Calculated properties

| Formula | Symmetry | Method | Calculated energy band gap [eV] |
|---|---|---|---|
| Cu3Ga2CrO6 | #193 | r²SCAN+U | 2.08 |
| Li2GeS3 | #36 | G0W0 with spin-orbit coupling | 4.29 |